[rev-vdW-DF2//r²SCAN+rVV10] Ge(111) with a full layer of H, one on each top Ge atom, etch step (*Ge)3Ge(NH2) + HF(g) → (*Ge)2GeF(NH2) + *GeH (HF breaking the Ge-Ge back bond), periodic surface cell, 1.25 nm² in area (remark: not checked against measurements): adsorption energy before reaction (negative if bound) = -0.64 eV, reaction energy (from the separated reactants to the product) = 0.48 eV
[r²SCAN on PBEsol geometries] cobalt disilicide [Fm-3m], randomly placed interstitial C atoms, defect-to-lattice-site ratio 5.8:100, DFT site search used to set the initial position (remark: the interstitials may not be on their most stable site): rough share of the projected density of states at the Fermi level (on Co) = 75 %, rough share of the projected density of states at the Fermi level (on Si) = 21 %, rough share of the projected density of states at the Fermi level (on C) = 4 %
[HSE06 on r²SCAN geometries] amorphous indium gallium oxide with an atomic In:Ga ratio of 3:1, In atom (bonded to 6 O; 3.51 Å from the defect) at interstitial H (charge -1; as a hydroxyl; nearest metals In at 2.5 Å, In at 2.5 Å, In at 2.6 Å, In at 2.8 Å and In at 3.2 Å) (remark: such values missed their lab check, which had only other elements; a learned potential made the glass; metals trap two of the electrons, and in HSE06 such forms are almost never as stable as charge +1; includes a lasting rearrangement of the glass; the sign means little, as η is near 1): quadrupole coupling C_Q of ¹¹⁵In = -162 MHz
[DD-r²SCAN] θ-Al2O3 [C2/m], interstitial H, net spin 0 μB at charge +1 and 1 μB at charge 0 (remark: one charge is never the lowest (negative U); from an extrapolated curve; such values missed their lab check): relaxation energy (charge 0, from the geometry of charge +1) = 2.76 eV, Huang Rhys factor (charge 0, from the geometry of charge +1) = 35
[r²SCAN+rVV10] clean β2(2×4) reconstruction of GaAs(001), reaction CCl4(g) → CCl3* + Cl* (dissociative adsorption; CCl3 goes to the As atom and Cl to the Ga atom) at a threefold atom at the trench's edge and the dimer atom that it bears (bare Ga and bare As), slab model with a 2.55 nm² lateral cell (remark: a carrier lies partly on the slab's underside; a structure isn't fully relaxed; its electronic state is in doubt): zero-point correction to the activation barrier (from the adsorbed state) = -0.01 eV, zero-point correction to the transition-state energy (relative to the separated reactants) = 0.00 eV
[ωB97M-V//ωB97X-D3(BJ)] gaseous La(NHMe)3, name: tris(methylamido)lanthanum: La 6s share of the extra electron's orbital in the relaxed anion = 41 %, La 5d share of the extra electron's orbital in the relaxed anion = 16 %, share of the extra electron's orbital in the relaxed anion that lies outside the free atoms' occupied shells = 40 %, root-mean-square radius of the extra electron's orbital in the relaxed anion = 3.8 Å
[PBEsol ΔSCF on r²SCAN+rVV10 geometries] α-cristobalite SiO2(101) with 4.9 Si-H groups per nm², C atom (in C2H5O2; bonded to 3 H and C) of reacted acetic acid (turned into C2H5O2 (with H from the slab, on Si)), surface coverage 0.61 nm⁻² (remark: its lab check passed, but had no case like this; other products may be lower): core-level C 1s binding energy (from the vacuum level of the adsorbate-free surface, calibrated to one measured line) = 290.48 eV
[hybrid DFT (HSE06)] baddeleyite (zirconia), Ge-Hf pair (Ge_{Zr}–Hf_{Zr}), charge -1, spin 1/2, about C1 symmetry, nucleus: Ge with 3 O at 1.84 to 1.87 Å, part of the defect and with the most spin (remark: this charge is never the stable one): quadrupole coupling eQVzz/h of ⁷³Ge = 31.7 MHz, field-gradient asymmetry η = 0.53, net spin on the atom (in its Voronoi cell) = 0.491 electrons, net s spin on the atom (in its PAW sphere) = 0.298 electrons, net p spin on the atom (in its PAW sphere) = 0.142 electrons, net d spin on the atom (in its PAW sphere) = -0.001 electrons
[DFT (PBEsol)] Hf0.5Zr0.5O2:Ca (Pca2₁, 6.25% cation-site substitution, 3.12% of O sites vacant for charge balance), (111) film under 0% biaxial strain, one quasirandom Hf15Zr15Ca2O62 supercell, lowest of the unconstrained polarization-reversal paths found, 32 f.u. reversed (remark: not checked against measurements): switching barrier = 29.7 meV per formula unit
[DFT (r2SCAN)] amorphous indium gallium oxide with an atomic In:Ga ratio of 1:5, Ga atom (bonded to 4 O at 1.81 to 1.88 Å) (the lower in coupling of 2 such), quenched, defect-free, sample ID 6 (remark: such values missed their lab check; a learned potential made the glass; the sign means little, as η is near 1): quadrupole coupling C_Q of ⁷¹Ga = -12.0 MHz, field-gradient asymmetry η = 0.96
[CCSD(T)//ωB97X-D3(BJ)] gas-phase dissociative electron attachment e⁻ + Al(NEtMe)2 → Al(NEtMe) + NEtMe⁻ (remark: not checked against measurements): thermochemical threshold energy at 0 K = 1.40 eV
[hybrid DFT (HSE06)] zirconium silicate [I41/amd], F-H pair (F_{O}–H_{i}), charge +1, spin 1/2, about C1 symmetry, nucleus: Si with 4 O at 1.60 to 1.73 Å, 3.11 Å from the atom with the most spin (remark: this charge is never the stable one; the isotropic part lacks core polarization): principal ²⁹Si hyperfine value (smallest in size) = -0.99 MHz, principal ²⁹Si hyperfine value (middle in size) = -1.37 MHz, principal ²⁹Si hyperfine value (largest in size) = -2.21 MHz
[DFT (r2SCAN)] c-boron nitride, N self-interstitial (N_{i}), spin-polarized, total moment 2 μB at charge state +1 and 1 μB at charge state 0 (remark: such values missed their lab check): relaxation energy (charge +1, from the geometry of charge 0) = 0.64 eV, Huang Rhys factor (charge +1, from the geometry of charge 0) = 5.9, effective phonon energy (charge +1, along the +1/0 configuration coordinate) = 97 meV, relaxation energy (charge 0, from the geometry of charge +1) = 0.65 eV, Huang Rhys factor (charge 0, from the geometry of charge +1) = 5.7, effective phonon energy (charge 0, along the +1/0 configuration coordinate) = 103 meV
[LAK on r²SCAN geometries] amorphous In-Ga-Zn oxide (In:Ga:Zn = 4:1:1), In atom (neighbours O at 2.11, 2.13, 2.15, 2.15 and 2.19 Å; H at 1.95 Å; nearest metal In at 2.98 Å; 1.95 Å from the defect) at an O vacancy holding two H (charge +2; as one H on metal and a hydroxyl; the missing O was bonded to 4 In; nearest metals In at 2.1 Å, In at 2.3 Å, In at 2.5 Å, In at 2.6 Å and Ga at 3.3 Å) (remark: such values missed their lab check, which had only other elements; a learned potential made the glass; the sign means little, as η is near 1): quadrupole coupling C_Q of ¹¹⁵In = -102 MHz, field-gradient asymmetry η = 0.99
[PBEsol ΔSCF on r²SCAN geometries] TiN(111)–orthorhombic Hf0.5Zr0.5O2–TiN(111) sandwich structure with its oxygen content raised by 5.6 atoms/nm², O atom (bonded to 1 Si at 1.86 Å, 2 Hf at 2.19 to 2.43 Å and 2 Ti at 2.42 to 2.43 Å; bonded to the added Si; 1.3 Å outside the electrode's outer plane that the polarization points towards) at Si on Ti's site (in the electrode's outer plane that the polarization points towards) in a stack (remark: atoms' shifts narrowly missed their lab check; one small model of the interface; the oxide has a head-to-head domain wall; the shift's zero is unsure by a few tenths of an eV): core-level O 1s binding-energy shift (relative to the mean line 3 to 5.5 Å from the metal in the orthorhombic Hf0.5Zr0.5O2 without the defect) = 0.38 eV, initial-state part of the O 1s shift (relative to the mean line 3 to 5.5 Å from the metal in the orthorhombic Hf0.5Zr0.5O2 without the defect) = 0.68 eV, final-state (screening) part of the O 1s shift (relative to the mean line 3 to 5.5 Å from the metal in the orthorhombic Hf0.5Zr0.5O2 without the defect) = -0.30 eV
[r²SCAN with HSE06 band edges] B-niobium pentoxide, Pt substitutional on Nb (Pt_{Nb}): highest stable charge = 2 e